Task: estimate the r²SCAN result for O₄SiTi [Cmmm].
Answer: volume 9 Å³ per atom